First-principles data

formula & space group & case & method & remark & result \\
\hline
reaction Ir(MeCp)(cod)(g) + 9/2 CH3OH(g) → Ir(s) + 7 C2H4(g) + 9/2 HCHO(g) & - & cod: 1,5-cyclooctadiene & ωB97M(2) with measured sublimation enthalpies & the same calculation in ωB97M-V missed its lab check & reaction enthalpy ΔH at T = 298 K 7.31 eV \\
[CrCl3(H2O)3](aq) & - & octahedral, S = 3/2 & ωB97M-V/SMD//B3LYP-D4 with no outer waters & - & IAO partial charge of Cr 1.33 e; average intrinsic atomic orbital (IAO) charge per Cl ligand -0.61 e; IAO group charge averaged over the water ligands 0.17 e; intrinsic atomic orbital (IAO) charge of the most positive hydrogen 0.442 e; Nα − Nβ on Cr 2.95 \\
rutile GeO2 & P4_2/mnm & W interstitial defect (W_i) & r²SCAN & the spin is unsure; a lower state may be missing & number of singly occupied orbitals in the +4 charge state 0.0; number of singly occupied orbitals in the +3 charge state 1; number of singly occupied orbitals in the +2 charge state 2 \\
rutile-type TiO2 & - & pseudomorphic (101) film on IrO2, single-domain P21/c phase, ideal rutile frame, at 0 K and constant strain & PBEsol & the same calculation in r2SCAN+rVV10 missed its lab check; undoped rutile TiO2 comes out much too soft & ΔD/(ε0 ΔE) normal to the film between E = ±1 MV/cm 327; P(1 MV/cm) − P(0) along the film normal 28.86 μC/cm²; out-of-plane Wst at 1 MV/cm 10.56 J/cm³ \\
substrate-free film of 6 cation layers cut parallel to (10-10) from a wurtzite-type ZnO crystal (P63mc) & - & under -2% biaxial strain, clean surfaces & r2SCAN+rVV10 & not checked against measurements & ECN of cation layer 1 from each surface, averaged over the two sides 3.4; ECN of cation layer 2 from each surface, averaged over the two sides 4.0; ECN of cation layer 3 from each surface, averaged over the two sides 4.0 \\
surface reaction Al(CH3CH(CH2)CH3)3I(ads) → Al(CH3CH(CH2)CH3)2I(ads) + CH3CH(CH2)CH3(ads) on aluminum-terminated Al3Ti(110) & - & - & r2SCAN+rVV10//rev-vdW-DF2 & this method puts whole depositions too far uphill & reaction energy relative to isolated adsorbed species, without coadsorbate interactions -0.42 eV \\
hexagonal Zr & P6_3/mmc & N interstitial defect (N_i), ground-state configuration, N adjacent to 6 Zr & r²SCAN & - & lowest of the three local vibrational mode energies of N (host atoms fixed) 58 meV; ħω_2 of N in the frozen host (ω1 ≤ ω2 ≤ ω3) 60 meV; ħω_max of the three N modes (fixed host) 60 meV \\
hydroxylated α-cristobalite SiO2(101) (single silanols, 4.9 OH/nm²) & - & band of the bend of OH bonded to Si (the lower in wavenumber of 2 such; one mode per cell) at the reacting site before the step Mo(CO)6 → Mo(CO)5* + CO, simulation cell of 1.6 nm² & PBEsol & such values missed their lab check in r2SCAN+rVV10 & band position (harmonic approximation) 921 1/cm \\
rhombohedral In3 Te4 & R-3m & r2SCAN-relaxed structure & r2SCAN with spin–orbit coupling + Boltzmann transport with a constant mean free path & the same calculation in r2SCAN missed its lab check; without dispersion, so weakly bound layers or chains may lie too far apart; so anisotropic that a polycrystal's value can lie far from the mean & ordinary Hall coefficient R0 at 295 K in a weak field parallel to a (negative for electron-like carriers) -30.9 ×10⁻¹⁰ m³/C; initial slope dρ_H/dB of the ordinary Hall resistivity at 295 K for B ∥ c (negative if electron-like) -14.5 ×10⁻¹⁰ m³/C; ordinary Hall coefficient R0 in the weak-field limit at 295 K, averaged over directions (negative for electron-like carriers) -25.4 ×10⁻¹⁰ m³/C \\
amorphous In-Ga-Zn oxide (In:Ga:Zn = 2:1:3) & - & O atom (bonded to 2 In and 1 Zn; to 2 In and 2 Zn without the defect; 2.37 Å from the defect) at an O vacancy (charge 0; the missing O was bonded to 1 In, 1 Ga and 2 Zn; nearest metals Zn at 1.7 Å, In at 1.7 Å, Ga at 2.0 Å, Zn at 2.4 Å and Zn at 3.5 Å) & HSE06 on r2SCAN geometries & such values missed their lab check; a learned potential made the glass; it may ionize in a larger cell; includes a lasting rearrangement of the glass & oxygen-17 quadrupolar coupling C_Q 2.59 MHz \\
organosilicate glass (SiCOH) with one methyl group to three Si (modelled as Si30C10O55H30) & - & one triplet O2 molecule, at one cell's bottleneck, in a ring of 11 Si and 11 O atoms, centred 1.31 Å from the nearest atom of the undisturbed glass, closest contact O to H 2.35 Å & r2SCAN+rVV10 & the glass is a bond-switching model; the search can miss sites where the gas takes an electron or reacts & diffusion jump length λ 4.1 Å; maximum displacement of any glass atom between the initial and final states of the hop 1.4 Å; single-hop migration barrier from the shallower site (coarser settings) 0.02 eV; hopping barrier for that one jump from its deeper minimum, using coarser settings 0.50 eV \\
borophosphosilicate glass (BPSG) with 3 B and 2 P atoms per 14 Si atoms (Si28B6P4O75 cell) & - & reaction B-O + NH3 → B-NH2 + H-O of one molecule with one B-O bond, one site chosen for a low-lying TS, bond length 1.38 Å, attacked B neighbors: 3 O, leaving O neighbors: 1 B + 1 P, B–O–P angle: 140° & r2SCAN+rVV10 & not checked against measurements; the glass is a bond-switching model & reactant complex energy with respect to the isolated molecule and the empty glass -0.95 eV \\